Simulation summary

Within MACE-MPA-0 (machine-learned potential), NiFe₃B₂ in Fmm2 is found to have a shear modulus (Hill average) of 128.0 GPa, a Young's modulus (Hill average) of 322.5 GPa, a Poisson's ratio (Hill average) of 0.260, a longitudinal speed of sound in a polycrystal of 7.181 km/s, a transverse speed of sound in a polycrystal of 4.090 km/s and an elastic Debye temperature of 651.5 K.
Within EAM (force field), L10 PtPd is found to have a shear modulus (Hill average) of 63.99 GPa, a Young's modulus (Hill average) of 177.9 GPa, an energy of mixing from Pt and Pd in the Fm-3m structure of 12.12 meV/atom, a Poisson's ratio (Hill average) of 0.390, a longitudinal speed of sound in a polycrystal of 4.566 km/s and a transverse speed of sound in a polycrystal of 1.942 km/s.
Within PET-OMat-S (machine-learned potential), Al₃NiCoIr in P4mm is found to have a shear modulus (Hill average) of 93.48 GPa, a Young's modulus (Hill average) of 239.6 GPa, an elastic constant C11 of 272.4 GPa, an elastic constant C12 of 133.8 GPa, an elastic constant C13 of 144.3 GPa and an elastic constant C33 of 253.3 GPa.
Within PBE, TaNbTe8 in P422 is found to have a shear modulus (Hill average) of 19.11 GPa, a Young's modulus (Hill average) of 47.85 GPa, a Poisson's ratio (Hill average) of 0.252, a longitudinal speed of sound in a polycrystal of 2.886 km/s, a transverse speed of sound in a polycrystal of 1.662 km/s and an elastic Debye temperature of 174.8 K.